ZnSiN2 (P3m1), at 9 GPa | GW (G₀W₀@PBEsol) | computed minimum direct band gap: 2.090 eV
In3Cu5O4 (C2/m), at 10 GPa | DFT-PBEsol | density of states N(E) averaged over approximately EF ± 0.4 eV: 0.221 states/eV per atom